Calculated properties

Y4Rh2Co2BC (space group I4/mmm)
functional: DFT-HSE06
average DOS within approximately ±0.2 eV of the Fermi level: 0.335 states/eV per atom
spin polarization around the Fermi energy: 3.82 %
largest atomic spin magnetic moment: 1.535 Bohr magnetons

Li7TaO6 (space group R3), +0.75% shear strain between [0001] and [11-20]
functional: DFT-HSE06
calculated min. direct gap: 6.371 eV
median optical excitation energy: 11.31 eV
E_strained − E_unstrained: 0.131 meV per atom
shear stress τ: 0.629 GPa